Ni2Co6Fe(110) slab (space group Immm), 9.3-Å-thick slab by DFT-LDA => magnetic moment 1.6 μB per atom
β-KP2BiSe6, v_Se⁰ center (site 6 of 6), pure-element reservoirs, 40-atom supercell by DFT (PBEsol) => formation energy E_f 1.0 eV
Pd3RhSc4(110) slab (space group P4/mmm), 9.1-Å-thick slab by DFT (PBEsol) => mean density of states in a window of roughly ±0.2 eV centred on E_F 0.596 states/eV per atom
Sn2Co4YGe4(001) slab (space group I-42m), 8.3-Å-thick slab by r2SCAN meta-GGA => electron work function 4.9 eV
ordered Cs0.5Rb0.5BrF (space group I4mm) by HSE06 hybrid DFT => unit cell dimension a 4.219 Å, unit cell dimension c 20.13 Å, mass per unit volume 3.858 g/cc, average nearest-neighbor distance ⟨d_NN⟩ 2.577 Å, closest atom–atom distance 2.348 Å
ordered HfSe1.4Te0.6 (space group P3m1), Sn_Hf center (site 5 of 5), substitution level 1/15 by BEEF-vdW => mean density of states in a window of roughly ±0.4 eV centred on E_F 0.238 states/eV per atom
ordered SnS1.6Se0.4 (space group P-3m1), Bi_Sn center (site 1 of 3), substitution level 1/15 by HLE17 => calculated E_gap (HOMO-LUMO) 0.000 eV
PtAu2 (space group I4/mmm), neutral Au interstitial, 27-atom cell by optB88-vdW (remark: doubtful) => mean density of states in a window of roughly ±0.4 eV centred on E_F 0.581 states/eV per atom
AuNiSb (space group F-43m), (110) surface, 4.2 Å film by HISS+SOC => calculated band gap E_g 0.0 eV
SnGaMg5 (space group P4/mmm), Si_Ga center, substitution level 1/8 by DFT (PBEsol) (remark: doubtful) => mean density of states in a window of roughly ±0.4 eV centred on E_F 0.286 states/eV per atom
B2 AlNi, Ag_Al center, substitution level 1/16 by DFT (PBEsol) => mean density of states in a window of roughly ±0.4 eV centred on E_F 0.453 states/eV per atom
La4Sb3O4 (space group C2), v_Sb⁰ center (8-fold site), 33 atoms per supercell by HSE06 hybrid DFT (remark: doubtful: the average over energy may be far from the value at the Fermi level itself, and can even change the other way) => mean density of states in a window of roughly ±0.4 eV centred on E_F 0.093 states/eV per atom